Calculations on Rb2PdF5 [P4/mmm] (-1.2% biaxial strain in the (100) plane) with r2SCAN+SOC yield a density of states N(E) averaged over approximately E_F ± 0.2 eV of 0.064 states/eV per atom, a ΔE vs. the undeformed cell of 1.532 meV atom⁻¹ and a mean in-plane stress (negative in compression) of -1.093 GPa.

Calculations on Y3N2 [P-3m1] with HSEsol+SOC yield a density of states N(E) averaged over approximately E_F ± 0.2 eV of 0.240 states/eV per atom.

With DFT (PBEsol), we obtain for Sc2Zr2Au [I4/mmm] a density of states N(E) averaged over approximately E_F ± 0.2 eV of 1.160 states/eV per atom, a direction-averaged ω_p of 3.952 eV, a free-carrier plasma energy in the ab plane of 4.056 eV, an ω_p ∥ c of 3.735 eV, a ⟨ρλ⟩ (orientational average) of 10.78 10⁻¹⁶ Ω m² and a resistivity–mean free path product in the basal plane of 10.27 10⁻¹⁶ Ω m².

Calculations on HfZrSe2Te2 [C2/m] (-1.6% biaxial strain in the (100) plane) with MS-PBEl yield a density of states N(E) averaged over approximately E_F ± 0.2 eV of 0.159 states/eV per atom.

With BEEF-vdW, we obtain for NbW2S4Te2 [Cm] (at 3 GPa) a density of states N(E) averaged over approximately E_F ± 0.2 eV of 0.451 states/eV per atom.

With OFR2, we obtain for AlBiS2 [P2/c] a density of states N(E) averaged over approximately E_F ± 0.2 eV of 0.114 states/eV per atom.

Calculations on Laves phase RbBi2 with DFT (r2SCAN) (remark: doubtful) yield a density of states N(E) averaged over approximately E_F ± 0.2 eV of 0.673 states/eV per atom.

Calculations on Ti2Cd [I4/mmm] with WC yield a density of states N(E) averaged over approximately E_F ± 0.2 eV of 0.648 states/eV per atom and a mean Fermi speed of 2.834 10⁵ m/s.

Calculations on Sc3N2 [R-3m] with DFT (r2SCAN) yield a density of states N(E) averaged over approximately E_F ± 0.2 eV of 0.570 states/eV per atom, a direction-averaged ω_p of 2.899 eV, a free-carrier plasma energy in the ab plane of 3.371 eV, an ω_p ∥ c of 1.575 eV, a ⟨ρλ⟩ (orientational average) of 17.56 10⁻¹⁶ Ω m² and a resistivity–mean free path product in the basal plane of 12.84 10⁻¹⁶ Ω m².

Calculations on TiZn3 [P6_3/mmc] (on the lattice of ZrZn3) with MS2 yield a density of states N(E) averaged over approximately E_F ± 0.2 eV of 0.579 states/eV per atom.

Calculations on La2CoSi [R3m] with r2SCAN+rVV10 yield a density of states N(E) averaged over approximately E_F ± 0.2 eV of 0.947 states/eV per atom and a mean Fermi speed of 2.506 10⁵ m/s.

Calculations on ZrV3C4 [Pm-3m] with DFT-LDA yield a density of states N(E) averaged over approximately E_F ± 0.2 eV of 0.533 states/eV per atom.

Calculations on Ir3Cu [R-3m] (on the lattice of Ir3Pt) with DFT-LDA yield a density of states N(E) averaged over approximately E_F ± 0.2 eV of 0.859 states/eV per atom and a mean Fermi speed of 5.254 10⁵ m/s.

With DFT (r2SCAN), we obtain for Mg2Ga3 [R-3m] a density of states N(E) averaged over approximately E_F ± 0.2 eV of 0.294 states/eV per atom.

With optB88-vdW, we obtain for AuAg2Zn [P4/mmm] (on the lattice of AuCu2Zn) a density of states N(E) averaged over approximately E_F ± 0.2 eV of 0.256 states/eV per atom and a mean Fermi speed of 11.83 10⁵ m/s.

With SOGGA, we obtain for MgCuInSn [P3m1] a density of states N(E) averaged over approximately E_F ± 0.2 eV of 0.269 states/eV per atom.